Q: What does r2SCAN+rVV10 give for HBr on the bare nickel (111) surface (intact molecule, surface coverage 1.20 nm^-2) (remark: at best metastable, as a reacted form is lower in r2SCAN+rVV10)?
A: The shortest adsorbate–surface Br–Ni distance is 2.58 Å and the largest Δd(Br-H) on adsorption is 0.016 Å.